DFT results

At the PBE+U level, Sn2NiB2O6 (space group P21/c) shows a lattice constant a of 5.423 Å, a lattice constant b of 8.920 Å, a lattice constant c of 6.588 Å and a β of the conventional cell of 114.4 °. According to GGA-PBE, an ultrathin sheet of gallium(III) phosphide (GaP) has a mean distance to the nearest neighbour of 2.262 Å, a height between the outermost atoms of 0.000 Å, a lattice constant a of 3.919 Å and a mean distance from the Ga site to its 3 nearest neighbours of 2.262 Å. At the B3LYP+D3(BJ)-ATM level, ordered Hf$_{0.5}$Ti$_{0.5}$O$_2$ (space group C2/m) (under biaxial strain of +4.5% in the (001) plane, other dimensions fixed) shows a calculated smallest direct gap of 5.068 eV. According to PBEsol+SOC, Ni2AsSb (space group P-6m2) (at 8 GPa) has a volume of 14.6 Å³/atom.